1. bixbyite indium(III) oxide, complex of fluorine substituting for oxygen and zinc substituting for indium (F(O)–Zn(In)), charge +1, spin 1/2, on the In site with 6 O at a mean 2.19 Å, about C1 symmetry, nucleus: In with 6 O at 2.12 to 2.26 Å, 3.86 Å from the atom with the most spin: r2SCAN on HSE06 geometries (remark: the isotropic part lacks core polarization) Fermi contact hyperfine parameter a of ¹¹⁵In -64.5 MHz, ¹¹⁵In dipolar hyperfine coupling T (A∥ = A_iso + 2T) -0.53 MHz